Simulation summary

CaF2-type CoSi2, shear strain of +1.5% between the [001] and [110] directions
functional: GFN1-xTB (tight binding)
min. optical phonon freq. at Γ (imag. as negative): 304.4 1/cm

Cd2AsBr (P3m1), under biaxial strain of +0.5% in the (0001) plane
functional: MACE-MPA-0+D3(BJ) (machine-learned potential)
min. optical phonon freq. at Γ (imag. as negative): 26.21 1/cm